MnFeNi₂ [#12]; DFT (PBEsol) (remark: not the ground state); net moment 1.4 μB per atom
GeCrTe₃, two-dimensional structure, +2.4% in-plane biaxial strain; DFT (PBE); net moment 0.6 μB per atom
CrFeAs₂ [#164], ε_biax = +0.5% in the (0001) plane; WC; net moment 0.6 μB per atom
Fe₂Ni₃Zn [#123]; DFT (PBE); net moment 1.1 μB per atom